LDA gives monoclinic Sc4AsSbPBi (space group P2/m, no. 10) an average DOS within approximately ±0.4 eV of the Fermi level of 0.189 states/eV per atom.
PBEsol predicts that tetragonal HfZr4Cu (space group P4/mmm, no. 123) has an average DOS within approximately ±0.4 eV of the Fermi level of 1.095 states/eV per atom.
HSE06 gives tetragonal Sc2BiO2 (space group I4/mmm, no. 139) an average DOS within approximately ±0.4 eV of the Fermi level of 0.102 states/eV per atom.
AM05 gives orthorhombic Ti2VZn (space group Cmmm, no. 65) an average DOS within approximately ±0.4 eV of the Fermi level of 1.377 states/eV per atom.
HSE06 predicts that rhombohedral SnMo3Se8 (space group R-3, no. 148) has an average DOS within approximately ±0.4 eV of the Fermi level of 0.208 states/eV per atom, a spin polarization near the Fermi level of -0.47 % and a largest local spin magnetic moment μ_spin of 1.906 μB.
LDA predicts that trigonal HfMoTiN3 (space group P-3m1, no. 164) has an average DOS within approximately ±0.4 eV of the Fermi level of 0.502 states/eV per atom.
r2SCAN gives hexagonal BaIn2 (space group P63/mmc, no. 194) (remark: doubtful) an average DOS within approximately ±0.4 eV of the Fermi level of 0.125 states/eV per atom.
r²SCAN+SOC predicts that W4Si3Ge5 (space group Imm2) has an average DOS within approximately ±0.4 eV of the Fermi level of 0.175 states/eV per atom.
HSEsol gives monoclinic copper indium telluride (CuInTe2) (space group Cm, no. 8) an average DOS within approximately ±0.4 eV of the Fermi level of 0.049 states/eV per atom.
PBEsol gives orthorhombic Ti6HfNb2In3 (space group Cmmm, no. 65) (+2.4% (001) biaxial strain, out-of-plane dimension fixed) an average DOS within approximately ±0.4 eV of the Fermi level of 1.242 states/eV per atom, a ΔE vs. the undeformed cell of 15.74 meV atom⁻¹ and a half-trace of the in-plane stress tensor (compression negative) of 5.530 GPa.
r²SCAN+SOC predicts that Ti2CoAl3 (space group P4/mmm) has an average DOS within approximately ±0.4 eV of the Fermi level of 0.695 states/eV per atom.
PBEsol predicts that tetragonal Hf4SnPbAs6 (space group I-42m, no. 121) (+1.6% (100) biaxial strain, out-of-plane dimension fixed) (remark: doubtful) has an average DOS within approximately ±0.4 eV of the Fermi level of 0.410 states/eV per atom and a ΔE vs. the undeformed cell of 8.794 meV atom⁻¹.
PBEsol gives tetragonal Pt4Pd6LiCu (space group I4/mmm, no. 139) an average DOS within approximately ±0.4 eV of the Fermi level of 1.275 states/eV per atom.
r²SCAN+SOC predicts that orthorhombic NbAu2Ga (space group Cmmm, no. 65) has an average DOS within approximately ±0.4 eV of the Fermi level of 0.501 states/eV per atom.
TM predicts that tetragonal LaMo2C2 (space group I4/mmm, no. 139) has an average DOS within approximately ±0.4 eV of the Fermi level of 0.512 states/eV per atom.
r2SCAN gives orthorhombic RbKIn2PbSn (space group Imm2, no. 44) (remark: doubtful) an average DOS within approximately ±0.4 eV of the Fermi level of 0.232 states/eV per atom.
r2SCAN gives triclinic Pd2Au8InSn (space group P-1, no. 2) an average DOS within approximately ±0.4 eV of the Fermi level of 0.302 states/eV per atom, a max. Γ phonon freq. (computed cell) of 144.5 cm-1 and a formation energy referenced to the C2/m phases of PdAu4In and PdAu4Sn of -0.973 meV atom⁻¹.
PBEsol+SOC gives G-phase MnAl12 an average DOS within approximately ±0.4 eV of the Fermi level of 0.297 states/eV per atom.
GAM predicts that RuCd2 (space group I4/mcm) has an average DOS within approximately ±0.4 eV of the Fermi level of 0.719 states/eV per atom.
PBEsol gives hexagonal barium disilicide (BaSi2) (space group P63/mmc, no. 194) an average DOS within approximately ±0.4 eV of the Fermi level of 0.321 states/eV per atom, an unscreened plasma energy averaged over polarisation directions of 3.733 eV, a basal-plane Drude plasma energy ħω_p of 3.814 eV, a bare c-axis plasma frequency ω_p,c of 3.566 eV, a direction-averaged ρλ of 23.45 10⁻¹⁶ Ω m² and a (ρλ)_ab of 23.15 10⁻¹⁶ Ω m².
AM05 gives orthorhombic Ba3SrZnAu (space group Pmm2, no. 25) an average DOS within approximately ±0.4 eV of the Fermi level of 1.216 states/eV per atom.
HSEsol predicts that VReAs (space group P4/nmm) has an average DOS within approximately ±0.4 eV of the Fermi level of 0.447 states/eV per atom.
HSE06 gives orthorhombic WIn2SbO8 (space group Cmmm, no. 65) an average DOS within approximately ±0.4 eV of the Fermi level of 0.102 states/eV per atom.
PBEsol predicts that tetragonal BaIn3Sb (space group I4mm, no. 107) has an average DOS within approximately ±0.4 eV of the Fermi level of 0.465 states/eV per atom and a max. Γ phonon freq. (computed cell) of 152.2 cm-1.